When ordered Mg₀.₂Cd₀.₂Zn₀.₆S in R3m, rhombohedral is calculated with hybrid DFT (HSE06), the theoretical minimum direct band gap is 2.893 eV.
When VAu₅ in P4/mmm, tetragonal is calculated with MACE-MPA-0 (machine-learned potential) (remark: not the ground state), the formation energy is 0.0 eV atom⁻¹.
When Mg₂ZrRh₄In in P4/mmm, tetragonal is calculated with DFT (r2SCAN), the D_calc is 8.747 g/cm³, the mean nearest-neighbor separation is 2.737 angstrom, the a is 4.455 angstrom, the unit cell dimension c is 6.372 angstrom and the average distance from the Zr site to its 8 nearest neighbors is 2.735 angstrom.
When SiH3I in Pmn21 (at 1.5 GPa) is calculated with HSE06+D3, the longest H–neighbour distance in the first coordination sphere is 1.476 angstrom and the relative change in volume ΔV/V0 is -20.32 %.
When ZrAuCu₄ in F4̄3m, cubic is calculated with r2SCAN-L (remark: doubtful: it includes the strain energy of another functional's geometry), the formation energy is -0.2 eV atom⁻¹.
When Zr₂W₂C₃ in Imm2, orthorhombic (on the lattice of Ti2W2C3) is calculated with DFT (r2SCAN), the electronic DOS in a window of about ±0.2 eV centered on the Fermi energy is 0.345 states/eV per atom.
When CaHg₂Sb₂ in P3̄m1, trigonal is calculated with DFT (PBEsol), the electronic DOS in a window of about ±0.2 eV centered on the Fermi energy is 0.156 states/eV per atom, the C11 is 69.95 GPa, the C12 is 43.47 GPa, the C13 is 27.23 GPa, the C33 is 59.91 GPa and the C44 is -0.85 GPa.
When Cs3KPt2H4 in P-4m2 (on the lattice of KRb3Pt2H4) is calculated with hybrid DFT (HSE06), the theoretical minimum direct band gap is 2.697 eV.
When Sn₃Pb₃Si₂ in P3m1, trigonal is calculated with r2SCAN+SOC, the electronic DOS in a window of about ±0.2 eV centered on the Fermi energy is 0.197 states/eV per atom.
When Nb₄Mn in I4/m, tetragonal (+2% biaxial strain in the (001) plane) is calculated with hybrid DFT (HSE06), the average volume per atom is 17 Å³ per atom.
We ran PET-OMAD-S (machine-learned potential) on Sc₃ZnC in Pm3̄m, cubic and found that its formation energy is -0.5 eV atom⁻¹.
We ran DFT (PBEsol) on ordered In₀.₈Ga₀.₂As₀.₆Sb₀.₄ in R3m, rhombohedral (+1.5% biaxial strain in the (11-20) plane, other dimensions held) and found that its lowest zone-centre optic mode frequency (negative when imaginary) is 26.57 cm^-1.